Computed values

Ag5Cu3 in P4/mmm, -0.75% uniaxial strain along [110] by r2SCAN -> cell length a 2.858 Å, c-axis length 14.78 Å, theoretical density 10.04 g/cm³, mean nearest-neighbour (NN) spacing 2.665 Å, smallest first-neighbour distance of silver 2.690 Å, maximum first-shell bond length around silver 3.184 Å
MgY2Rh2 in Immm, at 1.5 GPa by r2SCAN -> cell length a 4.195 Å, lattice parameter b 5.928 Å, c-axis length 8.243 Å, theoretical density 6.608 g/cm³, mean nearest-neighbour (NN) spacing 2.755 Å
PbIn2HgCl4 in C2/m by r2SCAN -> cell length a 13.21 Å, lattice parameter b 4.378 Å, c-axis length 9.033 Å, theoretical density 5.379 g/cm³, mean nearest-neighbour (NN) spacing 2.967 Å, angle between the a and c axes of the conventional cell 112.9 °
In3Se2S2 in C2/m by r2SCAN -> cell length a 12.91 Å, lattice parameter b 3.886 Å, c-axis length 6.771 Å, theoretical density 5.595 g/cm³, mean nearest-neighbour (NN) spacing 2.686 Å, angle between the a and c axes of the conventional cell 98.23 °
GeS2 in P3121, -0.75% biaxial strain in the (0001) plane by HSE06 -> cell length a 5.869 Å, c-axis length 7.024 Å, theoretical density 3.251 g/cm³, mean nearest-neighbour (NN) spacing 2.226 Å, smallest first-neighbour distance of germanium 2.226 Å, maximum first-shell bond length around germanium 2.237 Å; vs observed: unstrained GeS2 (phase not stated): density 2.94 g/cm³ (287 K)
Ru2HfP2 in I4/mmm by r2SCAN -> cell length a 3.955 Å, c-axis length 9.244 Å, theoretical density 10.17 g/cm³, mean nearest-neighbour (NN) spacing 2.403 Å
HfTlS2Cl in P2_1/m by HSE06 -> cell length a 8.505 Å, lattice parameter b 3.710 Å, c-axis length 8.930 Å, theoretical density 5.878 g/cm³, mean nearest-neighbour (NN) spacing 2.627 Å, angle between the a and c axes of the conventional cell 104.6 °
Ag3TeSe3Br in R3m by r2SCAN -> cell length a 8.164 Å, c-axis length 11.90 Å, theoretical density 5.569 g/cm³, mean nearest-neighbour (NN) spacing 2.604 Å, mean bond length at the Ag site for 4-fold coordination 2.683 Å
HfSc2Te4 in Cmmm by r2SCAN -> cell length a 8.387 Å, lattice parameter b 11.55 Å, c-axis length 4.062 Å, theoretical density 6.574 g/cm³, mean nearest-neighbour (NN) spacing 2.901 Å, smallest first-neighbour distance of tellurium 2.887 Å
AgNaSe in F-43m by r2SCAN -> cell length a 6.498 Å, theoretical density 5.079 g/cm³, mean nearest-neighbour (NN) spacing 2.814 Å
GaAlNa2Se4 in I-42m by r2SCAN -> cell length a 7.628 Å, c-axis length 6.362 Å, theoretical density 4.114 g/cm³, mean nearest-neighbour (NN) spacing 2.607 Å
hexagonal close-packed Ca by PBEsol -> cell length a 3.848 Å, c-axis length 6.359 Å, theoretical density 1.632 g/cm³, mean nearest-neighbour (NN) spacing 3.848 Å, mean bond length at the Ca site for 12-fold coordination 3.863 Å; vs observed: a = 3.98, c = 6.52 Å (β, hcp); Ca (α fcc, Fm-3m): density 1550 kg/m³ (298 K)